When gaseous Cu(dmap)2 (name: bis(1-dimethylamino-2-propoxo)copper) is calculated with B2GP-PLYP-D3(BJ)//ωB97X-D3(BJ) (remark: not checked against measurements), the vertical ionization energy is 6.32 eV, the adiabatic ionization energy is 6.02 eV and the adiabatic electron affinity (the anion is rearranged) is 1.43 eV.

When gaseous ZnCl(OCH2CF3) (name: chloro(2,2,2-trifluoroethoxo)zinc) is calculated with r²SCAN-D4//ωB97X-D3(BJ) (remark: not checked against measurements), the vertical ionization energy is 10.13 eV, the adiabatic ionization energy is 9.98 eV, the adiabatic electron affinity is 1.20 eV and the anion vertical detachment energy is 2.76 eV.